Crystal  Space group  Case  Method  Result
Rh₃Mn₃Se₈  No. 166  -  r2SCAN + SOC  magnetocrystalline anisotropy constant 0.18 MJ/m³; magnetic anisotropy energy (MAE) 0.11 meV per magnetic atom; spin magnetization μ₀M 0.16 T
As₂Te₂O₉  No. 9  -  r²SCAN  electron occupation of the 4s subshell per arsenic atom 0.5; As 4s-band center vs. VBM (occupied states) -9.10 eV; electron occupation of the 4p subshell per arsenic atom 1.2; As 4p-band center vs. VBM (occupied states) -5.18 eV; electron occupation of the 5s subshell per tellurium atom 1.5; Te 5s-band center vs. VBM (occupied states) -8.24 eV
HfGeTe  P4/nmm  -  r2SCAN+rVV10  B_0 50 GPa
RuVB₂  No. 26  -  r²SCAN  ρ × λ (worst axis) 18.6 ×10⁻¹⁶ Ω m²
La6CoIrPt2  R3  193Ir Mössbauer spectrum  r²SCAN  isomer shift at Ir nuclei with respect to a metallic Ir absorber 3.63 mm/s
AlCdLa₃S₇  No. 173  -  r2SCAN + SOC  valence-band spin-splitting energy 80 meV; k-linear spin-splitting coefficient of the valence band 0.45 eV Å; conduction band spin-splitting energy 0.00 meV
Ta₂CdSr₃O₉  No. 5  -  r²SCAN  calculated band gap 4.21 eV
Bi₄In₁₅Sb  No. 123  -  r2SCAN+rVV10  hyperbolic bandwidth 0.00 eV; mean ε2 over 800–2500 nm (interband only, no Drude term) 73
Ba2Al2Sb3  C2/m  -  r2SCAN+rVV10  mean atoms-in-molecules (AIM) basin volume for Ba 29.6 Å3; mean atoms-in-molecules (AIM) basin volume for Al 14.9 Å3; mean atoms-in-molecules (AIM) basin volume for Sb 47.6 Å3
ThAgRbTe₃  No. 63  -  r2SCAN+rVV10  mean atoms-in-molecules (AIM) basin volume for Rb 28.8 Å3; mean atoms-in-molecules (AIM) basin volume for Ag 23.0 Å3; mean atoms-in-molecules (AIM) basin volume for Th 23.6 Å3; mean atoms-in-molecules (AIM) basin volume for Te 44.8 Å3
Al₆GaAg  No. 123  -  r²SCAN  mean atoms-in-molecules (AIM) basin volume for Ag 20.8 Å3; mean atoms-in-molecules (AIM) basin volume for Ga 19.0 Å3; mean atoms-in-molecules (AIM) basin volume for Al 15.8 Å3
Sr3LaMn4O12  Im-3m  -  r2SCAN+U  O-site V_zz 11.5 ×10²¹ V/m²; oxygen electric field gradient (EFG) asymmetry parameter 0.13; magnitude of the O quadrupole coupling constant 7.09 MHz; highest-frequency O NQR line 2.12 MHz